CHCHCC* fragmentation step giving C2H2* + C2* on a RhAl(110) slab with an Al/Rh mixed termination; r2SCAN+rVV10//rev-vdW-DF2 (remark: the same calculation in rev-vdW-DF2 missed its lab check); Ea from the adsorbed reactant: 1.47 eV
iodine adatom on free-standing monolayer hexagonal BN; HSE06 (remark: such sites, shapes and spins missed their lab check); total magnetic moment (spin only) in charge state +1: 0.0 Bohr magnetons; I–N bond length to the nearest neighbor (q = +1): 2.14 Å; Bader charge on I (q = +1): 0.43 e; total magnetic moment (spin only) in charge state 0: 1 Bohr magnetons; I–N bond length to the nearest neighbor (q = 0): 3.07 Å; Bader charge on I (q = 0): -0.08 e
amorphous In-Ga oxide (In:Ga = 3:1), In atom (bonded to 6 O; 2.77 Å from the defect) at interstitial H (charge +1; as a hydroxyl; nearest metals In at 2.4 Å, Ga at 2.7 Å, In at 2.7 Å, In at 2.8 Å and In at 2.9 Å); HSE06 on r2SCAN geometries (remark: such values missed their lab check, which had only other elements; a learned potential made the glass); ¹¹⁵In NMR quadrupolar coupling parameter C_Q: 379 MHz
amorphous SiO2 surface bearing 4.1 OH groups per nm², (cyclopentadienyl)tris(dimethylamido)hafnium adsorbed on a full inhibitor layer of (dimethylamino)trimethylsilane (bound by SiMe3(NMe2) + H* → SiC3H9* + C2H7N; 2.8 per nm²), less one molecule per cell,, lateral cell area: 1.45 nm²; transition-state theory on r2SCAN+rVV10 (remark: not checked against measurements; one patch of a glass that a learned potential made; the slab has a lower form; with estimated vibrations); Arrhenius Ea for molecular desorption at 250 °C: 0.66 eV; log10 of the frequency factor for molecular desorption in s⁻¹ at 250 °C: 19.1; log10 of the rate coefficient for molecular desorption in s⁻¹ at 150 °C: 11.2; log10 of the rate coefficient for molecular desorption in s⁻¹ at 250 °C: 12.7
β-Si3N4 (P63/m), Sb on N's site, charge -3, spin 1/2, on the N site with 3 Si at a mean 1.74 Å, about C1 symmetry, nucleus: Sb with 3 Si at 2.39 to 2.69 Å, part of the defect and with the most spin; PBEsol on HSE06 geometries (remark: this charge is never the stable one); CQ(¹²¹Sb): 317 MHz; Voronoi spin population of the atom: 0.224 electrons
Ca + Sn system (two neutral atoms in free space), pair energy minus the sum of the isolated-atom energies, lowest state found; scalar-relativistic Hartree-Fock (remark: not checked against measurements); pair potential V(r) at r = 0.25 Å: 10336.2 eV; pair potential V(r) at r = 0.3 Å: 6806.6 eV; pair potential V(r) at r = 0.35 Å: 4591.2 eV; pair potential V(r) at r = 0.4 Å: 3227.2 eV; pair potential V(r) at r = 0.45 Å: 2345.4 eV; pair potential V(r) at r = 0.5 Å: 1756.0 eV
TaN(100) (cubic, clean, distorted), O atom (bonded to H and C, and to Ta of the surface) of intact adsorbed HCOOH, coverage = 0.65/nm2; RPBE ΔSCF on r2SCAN+rVV10 geometries (remark: not checked against measurements; the thin slab distorts; the surface is metastable, as it has a lower form; the slab is probably too thin, so it may be 0.4 eV off; at best metastable, as a reacted form is lower); ΔBE(O 1s) vs. O bonded to H and C in HCOOH(g), bare-surface work function added: -3.97 eV
low-density a-InGaZnO4 model with ρ = 5.24 g·cm⁻³, Ga atom (with a share of the trapped electrons; neighbours O at 1.88, 1.91 and 1.93 Å; nearest metal Zn at 2.51 Å; 1.46 Å from the defect) at an O vacancy (charge 0; the missing O was bonded to 1 In, 1 Ga and 1 Zn; nearest metals Ga at 1.5 Å, Zn at 1.7 Å, In at 2.3 Å, Zn at 3.0 Å and Zn at 3.2 Å); LAK on r2SCAN geometries (remark: such values missed their lab check; a learned potential made the glass; the structure isn't a minimum in HSE06); ⁷¹Ga quadrupole coupling C_Q (eQV_zz/h): 21.0 MHz; asymmetry ηQ of the quadrupole coupling tensor: 0.58
gas-phase dissociative ionization e⁻ + SiMe2(NEt2) → SiMe(NEt2)⁺ + CH3 + 2 e⁻; ωB97M-V//ωB97X-D3(BJ) (remark: not checked against measurements); thermochemical onset at 0 K: 9.38 eV
molybdenum (Im-3m), free-standing 0.67 nm thick (110) film, thickness: 3 atomic layers, adsorbate: N (ordered, top side only), coverage: 7.1 atoms/nm²; RPBE on rescaled r2SCAN geometries (remark: this method missed its lab check on elements' work functions); average work function of the top and bottom surfaces: 4.88 eV
the gas-phase oxidative addition IrCp + Si2H6 → Ir(SiH3)2Cp; ωB97X-D3(BJ); Ir Hirshfeld charge (first reactant): 0.05 e; length of the reacting Si–Si bond in the second reactant: 2.33 Å; Si–Si Mayer BO (reacting bond of reactant 2): 0.95; net atomic charge of the reacting Si in reactant 2 by Hirshfeld partitioning: 0.2 e
(212) twin boundary in m-HfO2; r2SCAN; minimum Hf-Hf distance: 3.21 Å; min. Hf–O distance, d_min: 1.93 Å; minimum O-O distance: 2.46 Å
alpha-Al2O3 (R-3c), Pd on Al's site, net spin 1 μB at charge 0 and 2 μB at charge -1; DD-r2SCAN (remark: from an extrapolated curve; such barriers missed their lab check, and real ones can be far lower); hole capture barrier Eb (classical, CCD, initial charge state q = -1): 1.53 eV
Co + Zr system (two neutral atoms in free space), pair energy minus the sum of the isolated-atom energies, lowest state found; scalar-relativistic MP2 (remark: not checked against measurements); pair potential V(r) at r = 0.8 Å: 290.3 eV; pair potential V(r) at r = 0.9 Å: 164.0 eV
individual copper adatom on a two-monolayer pseudomorphic palladium film on Ru(0001); PBEsol (remark: the same calculation in r2SCAN+rVV10 missed its lab check on metal adatoms; the added element's arrangement is assumed); atomic adsorption energy with respect to the isolated atom (negative means binding): -3.197 eV
silicon (100) surface in the 2×1 reconstruction with one hydrogen atom at each end of every dimer, etch step (*Si)2(*SiH)SiF + HF(g) + H2O(g) → (*Si)2SiF2 + *SiH2 + H2O(g) (HF breaking the Si-Si dimer bond, with H2O as the proton's relay; doped with P; P in place of a subsurface Si, two bonds from the site), periodic slab with a lateral area of 1.18 nm²; r2SCAN+rVV10 (remark: a state is metallic, and so sensitive to the k-mesh; for very heavy doping, and the dopant's effect is uncertain by about 0.1 eV); change in zero-point energy from isolated reactants to isolated products: 0.04 eV
gas-phase reaction Rh(iPr-amd)(CO)2 + H2 → RhH(CO)2 + HiPr-amd, iPr-amd: N,N'-diisopropylacetamidinato; CCSD(T)//PBE0-D3(BJ) (remark: not checked against measurements); ΔrH(298 K): 151.9 kJ mol⁻¹
aluminium (Fm-3m), N_i migration; RPBE + harmonic transition-state theory on rescaled r2SCAN geometries and vibrations (remark: the same calculation in r2SCAN missed its lab check on diffusivities); common logarithm of the diffusion constant in m² s⁻¹ at 100 °C: -18.4; common logarithm of the diffusion constant in m² s⁻¹ at 400 °C: -12.8; common logarithm of the diffusion constant in m² s⁻¹ at 800 °C: -10.2; activation energy for diffusion from the Arrhenius slope at 400 °C: 0.93 eV; log10 of the diffusion pre-exponential factor D0 (m²/s) at 400 °C: -5.8
tetragonal (P42/nmc) HfO2 with In on 12.5% of the cation sites and Ta on 12.5% of the cation sites, stress-free, one quasi-random Hf24In4Ta4O64 cell; r2SCAN+rVV10 (remark: the tetragonal cell is distorted, and is tetragonal only on average); ECN of O: 3.1; mean bond length at O sites: 2.111 Å
Rh(CH2CHCH)(CO)2 adsorbed on the Rh(111) surface precovered with 9.9 × 10^14 O atoms/cm², simulation cell of 1.01 nm² in the surface plane; optB88-vdW//rev-vdW-DF2 (remark: the same calculation in rev-vdW-DF2 missed its lab check on clean surfaces; the layer rearranges into a higher form than its reference, and a lower one may exist; the search may have missed a lower arrangement of the layer; it binds differently on the clean surface); change in E_ads with respect to the pristine surface (positive = less strongly bound): 2.38 eV
trivalent Si center back-bonded to two N atoms and one O atom near the Si(001)/Si2N2O interface, 3.5 Å into the amorphous Si2N2O from interface 1, total charge 0, reaction: Si• + H2 → Si-H + H; r2SCAN+rVV10 (remark: one path at one site in one model; not checked against measurements); initial-state energy, EIS, with the lone neutral dangling bond and H2 in the gas phase as the energy zero: 0.48 eV; transition-state energy relative to the isolated neutral dangling bond and gas-phase H2: 0.72 eV; FS energy referenced to the separated reactants, neutral dangling bond and gas-phase H2: 0.63 eV; reaction energy ΔEr with non-interacting reactants and non-interacting products: 0.56 eV
otherwise clean Ge(001)-2×1, strained by +1.5% in its plane, reaction Cl* + H* → HCl(g) (recombinative desorption) at neighbouring atoms of two dimers in one row (Ge-Cl and Ge-H), 2.64 nm² cell; r2SCAN+rVV10; zero-point energy difference between transition state and initial state: -0.07 eV; ΔZPE of reaction (to separated products): -0.05 eV
Si–Si bond rupture in aqueous medium with HCl as the etching species (silicon represented by the cluster Si(OH)3–SiH3), direct reaction with 1 M pre-associated etchant without forming an adduct, 3 extra explicit solvent waters; r2SCAN-D4/SMD//B3LYP-D4 (remark: this method missed its lab check; the change with temperature is unreliable); log10(k_Eyring/s⁻¹) per bond at 80 °C with 1 mol/L pre-associated etchant: -7.0
amorphous indium gallium oxide with an atomic In:Ga ratio of 1:5, O atom (bonded to 2 In and 1 Ga; 2.83 Å from the defect) at an O vacancy (charge 0; the missing O was bonded to 3 Ga; nearest metals Ga at 1.5 Å, Ga at 1.6 Å, Ga at 2.2 Å, Ga at 3.5 Å and Ga at 3.9 Å); LAK on r2SCAN geometries (remark: such values missed their lab check; a learned potential made the glass); ¹⁷O quadrupolar coupling constant C_Q: 5.33 MHz